K2SnBr6 (space group P21/c), -0.5% biaxial strain in the (001) plane
functional: DFT (r2SCAN)
remark: doubtful
harmonic mean of the directional hole effective masses: 3.738 m_e

Sr2HfZrO6 (space group Pmna)
functional: DFT (PBE)
remark: doubtful
harmonic mean of the directional hole effective masses: 2.201 m_e

wurtzite zinc selenide (space group P63mc, no. 186)
functional: WC
harmonic mean of the directional hole effective masses: 0.237 m_e
experiment: ZnSe (zincblende, F-43m): hole mass 0.6 m_e (300 K)

ZrSi2N4 (space group R3m, no. 160)
functional: DFT-LDA
remark: doubtful
harmonic mean of the directional hole effective masses: 1.103 m_e

zinc-blende AlAs (space group F-43m), at 3 GPa
functional: DFT-LDA
harmonic mean of the directional hole effective masses: 0.238 m_e

SnSi4Ge5 (space group I-4), +1.6% uniaxial strain along [001]
functional: DFT (r2SCAN)
harmonic mean of the directional hole effective masses: 0.137 m_e
energy relative to the unstrained structure: 1.896 meV atom⁻¹
uniaxial normal stress (compression negative): 1.776 GPa

CaCdZn6S8 (space group P-42m, no. 111)
functional: rSCAN
harmonic mean of the directional hole effective masses: 0.559 m_e

SnSi3O8 (space group R3m)
functional: DFT-LDA
harmonic mean of the directional hole effective masses: 2.132 m_e

PZT 50/50 (space group Cm, no. 8)
functional: DFT (PBEsol)
harmonic mean of the directional hole effective masses: 0.521 m_e
G_VRH: 31.81 GPa
isotropic Young's modulus in the Voigt–Reuss–Hill (VRH) scheme: 87.54 GPa
Poisson's ratio from the Hill-averaged bulk and shear moduli: 0.376
aggregate compressional wave velocity VP: 4.489 km/s
experiment: PbZr0.5Ti0.5O3 (alloy): shear modulus 30 GPa (ceramic, sample possibly porous)

wurtzite aluminum antimonide, +2.25% biaxial strain in the (0001) plane
functional: AM05
harmonic mean of the directional hole effective masses: 0.175 m_e
experiment: unstrained AlSb (F-43m): hole mass 0.4 m_e (mean value)

Sr2HfGeO6 (space group Fm-3m, no. 225)
functional: DFT (r2SCAN)
remark: doubtful
harmonic mean of the directional hole effective masses: 1.190 m_e

Mo3WTe8 (space group Imm2), -2% biaxial strain in the (010) plane
functional: rev-vdW-DF2
harmonic mean of the directional hole effective masses: 0.674 m_e
energy relative to the unstrained structure: 10.21 meV atom⁻¹
mean biaxial stress (tension positive): -3.259 GPa

GaBN2 (space group P-4m2, no. 115)
functional: AM05
harmonic mean of the directional hole effective masses: 0.552 m_e
G_VRH: 180.6 GPa
isotropic Young's modulus in the Voigt–Reuss–Hill (VRH) scheme: 440.4 GPa
single-crystal elastic constant C11: 535.3 GPa
single-crystal elastic constant C12: 52.61 GPa

Hf3ZrO8 (space group Amm2, no. 38), +3.38% shear strain between [010] and [100]
functional: DFT (PBE)
remark: doubtful
harmonic mean of the directional hole effective masses: 1.229 m_e

ScGa3O6 (space group P-3m1, no. 164), on the lattice of ScIn3O6
functional: DFT (PBEsol)
remark: doubtful
harmonic mean of the directional hole effective masses: 1.772 m_e

Ba3TiSn2O9 (space group P-3m1, no. 164)
functional: DFT (PBE)
remark: doubtful
harmonic mean of the directional hole effective masses: 1.045 m_e